Calculated properties

[PBEsol] ScVZn2 (space group P4/mmm, #123), FM: density of electronic states g(E) within roughly 0.4 eV on either side of the Fermi level = 0.892 states/eV per atom, spin polarization ratio near the Fermi energy = 0.35 %, maximum spin magnetic moment on a single atom = 1.282 μ_B
[PBE] HfTiN2 (space group P4/mmm, #123): mean atomic volume = 10.8 A^3/atom
[PBE] In2ScAlN4 (space group Cm, #8): frequency of the lowest Γ-point optical mode (negative values denote imaginary frequencies) = 94.23 cm^-1, average ε_∞ = 6.635, direction-averaged n(0) = 2.576
[PBEsol] Si2GeSn (space group Cm, #8), +1% (001) biaxial strain: mean atomic volume = 24.3 A^3/atom
[PBE] BaZrO2 (space group R3m), -3% uniaxial strain along [0001], other dimensions held: mean Fermi speed = 1.861 10⁵ m/s, energy difference ΔE with respect to the unstrained lattice = 5.868 meV per atom, applied uniaxial stress (σ > 0 for tension) = -2.770 GPa
[r2SCAN] Co2PtSi6 (space group I4/mmm, #139): density of electronic states g(E) within roughly 0.2 eV on either side of the Fermi level = 0.263 states/eV per atom
[SCAN] Al2B2N3P (space group Pmm2, #25): electron effective mass m* = 0.45 m0
[BLYP] In2AsSb (space group P-4m2, #115), at a pressure of 4.5 GPa: mean atomic volume = 31.7 A^3/atom
[PW91] SnAs2S2Te2 (space group I-4m2, #119), in the unit cell of SnIn2S2Te2: density of electronic states g(E) within roughly 0.2 eV on either side of the Fermi level = 0.681 states/eV per atom
[PBEsol] Sn5Si3 (space group P3m1, #156), -0.75% (0001) biaxial strain: mean atomic volume = 28.2 A^3/atom
[PBE] SrPbTi2O6 (space group Pmm2, #25): isotropic shear modulus μ (Hill approximation) = 38.53 GPa, E_Hill = 94.69 GPa, Hill-averaged Poisson ratio = 0.229, aggregate compressional wave velocity V_P = 4.333 km/s, shear sound speed (polycrystalline) = 2.571 km/s
[PET-OMat-S (machine-learned potential)] MnFe2 (space group Fmmm, #69) (remark: without LO-TO splitting): highest Γ-point phonon frequency = 279 cm^-1
[WC] GeSb2Se2Te2 (space group R-3m, #166): density of electronic states g(E) within roughly 0.2 eV on either side of the Fermi level = 0.429 states/eV per atom
[PBE+rVV10L] ZrTiSi2 (space group Pmc21, #26): density of electronic states g(E) within roughly 0.2 eV on either side of the Fermi level = 0.291 states/eV per atom
[LDA] graphite (C) (space group P63/mmc, #194): frequency of the lowest Γ-point optical mode (negative values denote imaginary frequencies) = 46.54 cm^-1
[PBEsol] NiSi (space group P63/mmc, #194), initially NiAs-type (remark: doubtful: it includes the strain energy of another functional's geometry): structural energy difference relative to the P213 form = 16.43 meV per atom
[PBE] SrFeOTe (space group Cmcm): density of electronic states g(E) within roughly 0.2 eV on either side of the Fermi level = 0.467 states/eV per atom, spin polarization ratio near the Fermi energy = -42.32 %, maximum spin magnetic moment on a single atom = 2.971 μ_B
[r2SCAN] TiVSi2 (space group Pmm2, #25): mean atomic volume = 13.6 A^3/atom
[PBE] beta-cristobalite SiO2 (space group I-42d, #122), +1.5% (001) biaxial strain: ε(0) = 3.9 [experiment: unstrained SiO2 (amorphous, vitreous silica): static permittivity = 4]
[LAK] MgLi6Zn (space group P4/mmm): density of electronic states g(E) within roughly 0.2 eV on either side of the Fermi level = 0.391 states/eV per atom
[r2SCAN] TiNbC2 (space group Fd-3m): mean atomic volume = 10.7 A^3/atom
[PBEsol] Ba2LaNbO6 (space group C2/m, #12), -2% (001) biaxial strain: calculated lowest direct bandgap = 3.235 eV
[LDA] Pb3SSeTe (space group P3m1) (remark: doubtful: the gap is so narrow that the bands may be inverted): direction-averaged hole mass m_h (harmonic mean) = 0.089 m0
[PBE+D3(BJ)] AlBNAs (space group P-6m2, #187): mean atomic volume = 14.9 A^3/atom